First-principles data

## C7 Mo2 W5 (space group P-6m2)
rSCAN results
density of states within about 0.4 eV of the Fermi level: 0.184 states/eV per atom

## Al4 Fe3 Mn4 Ti4 V1 (space group P-43m)
DFT (PBEsol) results
remark: doubtful: two programs disagree under PBEsol
extinction coefficient at 589 nm: 3.100
extinction coefficient at 193 nm: 1.711

## Fe2Pd6Ag (space group C2/m), (100) surface, 8.1 Å film
HSE06 hybrid DFT results
calculated band gap: 0.00 eV

## Al3 Rh1 (space group P42/mnm), neutral Rh_Al center (8-fold site), supercell size: 32 atoms, chemical potential limit: Rh-rich
MS0 results
remark: doubtful: it includes the strain energy of another functional's geometry
defect formation energy: -0.96 eV

## Co1 Ni3 (space group R-3m)
EAM (force field) results
longitudinal speed of sound in a polycrystal: 5.673 km/s
transverse speed of sound in a polycrystal: 2.992 km/s
elastic Debye temperature: 448.4 K

## Pt1 Te6 V2, neutral Pt_V center in a sheet, calculated in a cell of 27 atoms
DFT (PBEsol) results
work function: 4.76 eV

## Al1 C2 Ta2 Ti1 (space group P63/mmc), Sn_Al center, 1/8 substitution
BEEF-vdW results
remark: doubtful: it includes the strain energy of another functional's geometry
substitution energy: 0.79 eV

## Ag1 Al1 Cd2 Te4 (space group I-42m)
DD-RSH-CAM results
calculated widest gap near the Fermi level: 2.033 eV
calculated gap between filled and empty levels: 2.033 eV